DFT results

## film of hexagonal TaB2 (10-11) on tetragonal AlInAs2 (100) [zincblende (110)]
r2SCAN+rVV10 with HSE06 band edges results
remark: this method failed a lab check: a barrier's change between two metals on one substrate
ΦBn: 0.642 eV
ΦBp: 0.756 eV

## Fm-3m Pt(100) on Pnma GeS(100)
r2SCAN+rVV10 with HSE06 band edges results
remark: this method failed a lab check: a barrier's change between two metals on one substrate
ΦBn: 0.728 eV
ΦBp: 0.961 eV

## film of fcc Au (111) on loellingite FeAs2 (010)
r2SCAN+rVV10 with HSE06 band edges results
remark: this method failed a lab check: a barrier's change between two metals on one substrate
ΦBn: 0.402 eV
ΦBp: 0.921 eV

## film of fcc Ag (111) on trigonal CaMg2As2 (0001)
r2SCAN+rVV10 with HSE06 band edges results
remark: this method failed a lab check: a barrier's change between two metals on one substrate
ΦBn: 1.11 eV
ΦBp: 0.733 eV

## film of fcc Au (111) on orthorhombic Si2CN4 (100)
r2SCAN+rVV10 with HSE06 band edges results
remark: this method failed a lab check: a barrier's change between two metals on one substrate
ΦBn: 3.91 eV
ΦBp: 1.86 eV

## film of fcc Pd (110) on cubic BP (110)
r2SCAN+rVV10 with HSE06 band edges results
remark: this method failed a lab check: a barrier's change between two metals on one substrate
ΦBn: 1.29 eV
ΦBp: 0.662 eV

## amorphous Nd0.9Zr0.1O1.13N0.28 on GaN
r2SCAN with hybrid band edges results
remark: a learned potential made the glass; this method failed a lab check: barrier for electrons; 4f levels left out
conduction band discontinuity (insulator minus the semiconductor): 0.874 eV

## film of cubic YPt3 (110) on tetragonal Ga2AsP (100) [zincblende (110)]
r2SCAN+rVV10 with HSE06 band edges results
remark: this method failed a lab check: a barrier's change between two metals on one substrate
ΦBn: 1.03 eV
ΦBp: 0.730 eV